When a neutral S-on-Ti antisite (S_Ti) in a sheet of titanium trisulphide (TiS₃) (32-atom simulation cell) is calculated with HSE12s (remark: doubtful), the electron affinity is 5.01 eV.

We ran r2SCAN+rVV10 on an ultrathin sheet of Te₂O₃F₂ (space group No. 2) (1 ML) and found that its electron affinity is 3.54 eV.

We ran r2SCAN+D3(BJ) on an ultrathin sheet of InGaSe₂ (space group No. 25) (N = 2 layers) and found that its electron affinity is 4.14 eV.

We ran DFT (LDA) on a RbCuO₂(100) slab (space group No. 63) (7.3-Å-thick slab) and found that its electron affinity is 3.69 eV.